- a C dangling bond (backed by three Si) near the interface of Al2O3 on 4H-SiC(0001), 1.0 Å into the 4H-SiC from interface 2, the C face, (000-1), of 4H-SiC against Al2O3, total charge +1, reaction: C-H → bare C + H in a nearby bond: HISS (remark: one path at one site in one model; the same calculation in HSE06 missed its lab check) energy of the initial state relative to the neutral passivated site alone and a hole at the valence edge of 4H-SiC -0.14 eV, energy of the transition state relative to the neutral passivated site alone and a hole at the valence edge of 4H-SiC 2.67 eV